{"formula": "gaseous Zr(OMe)4(SMe2)⁻", "case": "doublet, anion of: (dimethyl sulfide)tetramethoxozirconium", "xc": "ωB97X-D3(BJ)", "remark": "more diffuse functions might bind the anion more; the ion is at best metastable", "shortest central atom–ligand distance d(Zr–O) [Å]": 2.008, "center-to-ligand d_max(Zr–O) [Å]": 2.039, "Zr–S interatomic distance [Å]": 2.794, "smallest angle subtended at zirconium by two bonded oxygen atoms [°]": 92, "max. bond angle O-Zr-O [°]": 162, "smallest O–Zr–S valence angle [°]": 79}